First-principles data

BiCu3O2(SeO3)2I (space group Pmmn)
functional: r2SCAN+rVV10
stiffness coefficient c$_{44}$: 26.5 GPa
stiffness coefficient c$_{55}$: 15.1 GPa
stiffness coefficient c$_{66}$: 31.4 GPa